- NaNbS2 (P6_3/mmc, hexagonal): rev-vdW-DF2 mass density 4.21 g cm⁻³, decomposition energy ΔE_d (compound minus competing phases) -70 meV/atom
- BaRhAsF (P4/nmm, tetragonal): DFT (PBE) mass density 6.60 g cm⁻³, decomposition energy ΔE_d (compound minus competing phases) 8 meV/atom, cohesion energy 4.90 eV atom⁻¹, DOS at the Fermi level 0.74 per eV per atom
- P2O2F4 (P-1, triclinic): r2SCAN+D4 mass density 2.43 g cm⁻³, decomposition energy ΔE_d (compound minus competing phases) 42 meV/atom
- RbSnSb (P6_3mc, hexagonal): r2SCAN+rVV10 mass density 4.73 g cm⁻³, decomposition energy ΔE_d (compound minus competing phases) -39 meV/atom, cohesion energy 2.79 eV atom⁻¹
- KAgV2O6 (C2/c, monoclinic): r2SCAN+U mass density 3.51 g cm⁻³, decomposition energy ΔE_d (compound minus competing phases) 32 meV/atom
- HfZrCo6B4 (P6/mmm, hexagonal): DFT (PBE) mass density 8.95 g cm⁻³, decomposition energy ΔE_d (compound minus competing phases) 14 meV/atom, cohesion energy 6.22 eV atom⁻¹, DOS at the Fermi level 0.52 per eV per atom
- Na6O(CO3)2 (P-3): DFT (PBE) mass density 2.23 g cm⁻³, decomposition energy ΔE_d (compound minus competing phases) 57 meV/atom, cohesion energy 4.52 eV atom⁻¹
- NiPt2In6 (I4/mmm, tetragonal): r2SCAN meta-GGA mass density 9.93 g cm⁻³, decomposition energy ΔE_d (compound minus competing phases) 7 meV/atom, cohesion energy 3.84 eV atom⁻¹, DOS at the Fermi level 0.39 per eV per atom
- Gd3Ni2 (Pnma, orthorhombic): DFT (PBE) mass density 7.96 g cm⁻³, decomposition energy ΔE_d (compound minus competing phases) 96 meV/atom, cohesion energy 4.35 eV atom⁻¹, DOS at the Fermi level 1.03 per eV per atom
- SrMgMn2Ge2 (P4/nmm): r2SCAN meta-GGA mass density 4.84 g cm⁻³, decomposition energy ΔE_d (compound minus competing phases) 45 meV/atom, cohesion energy 3.36 eV atom⁻¹, DOS at the Fermi level 0.21 per eV per atom
- GdSI (P2_1/c, monoclinic): r2SCAN+D3 mass density 6.11 g cm⁻³, decomposition energy ΔE_d (compound minus competing phases) 24 meV/atom [observed: GdSI (hexagonal, P-6): density = 4.98 g/cm³ (X-ray density)]
- Sr3Ir2O9 (C2, monoclinic): r2SCAN+rVV10 mass density 7.50 g cm⁻³, cohesion energy 5.28 eV atom⁻¹
- Re2B (Fddd, orthorhombic): r2SCAN meta-GGA mass density 18.45 g cm⁻³, cohesion energy 7.30 eV atom⁻¹, DOS at the Fermi level 0.39 per eV per atom
- TiBe2C2 (P-3m1): r2SCAN meta-GGA mass density 3.67 g cm⁻³, cohesion energy 6.05 eV atom⁻¹, DOS at the Fermi level 0.081 per eV per atom
- Na3VCl6 (P2_1/c, monoclinic): r2SCAN+rVV10 mass density 2.52 g cm⁻³, decomposition energy ΔE_d (compound minus competing phases) 5 meV/atom, cohesion energy 3.58 eV atom⁻¹
- CaSc2ThO6 (P2_1/m, monoclinic): r2SCAN meta-GGA mass density 5.92 g cm⁻³, cohesion energy 7.10 eV atom⁻¹
- Rb2CoMnS4 (C2, monoclinic): r2SCAN meta-GGA mass density 3.22 g cm⁻³, decomposition energy ΔE_d (compound minus competing phases) -2 meV/atom, cohesion energy 3.68 eV atom⁻¹
- KBaCo2O4 (I-4, tetragonal): r2SCAN+U mass density 4.96 g cm⁻³, decomposition energy ΔE_d (compound minus competing phases) 36 meV/atom
- Cu2Te3 (Immm, orthorhombic): r2SCAN+rVV10 mass density 6.48 g cm⁻³, decomposition energy ΔE_d (compound minus competing phases) 141 meV/atom, cohesion energy 3.07 eV atom⁻¹, DOS at the Fermi level 0.33 per eV per atom
- Mn2Fe5Cu (P4/mmm, tetragonal): r2SCAN meta-GGA mass density 7.55 g cm⁻³, cohesion energy 4.17 eV atom⁻¹, DOS at the Fermi level 0.653 per eV per atom
- BaHgO2 (P6_3/mmc, hexagonal): r2SCAN meta-GGA mass density 6.54 g cm⁻³, decomposition energy ΔE_d (compound minus competing phases) 21 meV/atom, cohesion energy 3.80 eV atom⁻¹
- Tl2PtCl6 (Fm-3m): r2SCAN+rVV10 mass density 5.95 g cm⁻³, decomposition energy ΔE_d (compound minus competing phases) -126 meV/atom, cohesion energy 3.12 eV atom⁻¹ [observed: density = 5.76 g/cm³ (290 K)]
- P2NH3I4 (P1, triclinic): r2SCAN+D4 mass density 3.56 g cm⁻³
- Mn2GeO6 (P4_2/mnm, tetragonal): r2SCAN+U mass density 5.53 g cm⁻³
- Ca2LaNbO6 (P2_1, monoclinic): r2SCAN meta-GGA mass density 4.97 g cm⁻³, decomposition energy ΔE_d (compound minus competing phases) -13 meV/atom, cohesion energy 6.53 eV atom⁻¹
- BaBi2SnS5 (Cmcm, orthorhombic): r2SCAN meta-GGA mass density 5.73 g cm⁻³, decomposition energy ΔE_d (compound minus competing phases) 51 meV/atom, cohesion energy 3.62 eV atom⁻¹
- IrSeBr (P-3m1, trigonal): r2SCAN meta-GGA mass density 8.24 g cm⁻³, decomposition energy ΔE_d (compound minus competing phases) 25 meV/atom, cohesion energy 4.03 eV atom⁻¹
- SrGeTeO6 (P312, trigonal): DFT (PBE) mass density 5.06 g cm⁻³, decomposition energy ΔE_d (compound minus competing phases) -63 meV/atom, cohesion energy 4.72 eV atom⁻¹
- Nd4As3H3 (I-43d): r2SCAN+rVV10 mass density 7.14 g cm⁻³, DOS at the Fermi level 0.019 per eV per atom
- SrAlSi (P-6m2): r2SCAN meta-GGA mass density 3.18 g cm⁻³, decomposition energy ΔE_d (compound minus competing phases) -35 meV/atom, cohesion energy 3.82 eV atom⁻¹, DOS at the Fermi level 0.38 per eV per atom
- Li2ZnPb (Fm-3m, cubic): r2SCAN meta-GGA mass density 6.70 g cm⁻³, decomposition energy ΔE_d (compound minus competing phases) 75 meV/atom, cohesion energy 2.08 eV atom⁻¹, DOS at the Fermi level 0.29 per eV per atom
- Li5SeBr3 (P3m1, trigonal): DFT (PBE) mass density 2.79 g cm⁻³, decomposition energy ΔE_d (compound minus competing phases) 20 meV/atom, cohesion energy 3.10 eV atom⁻¹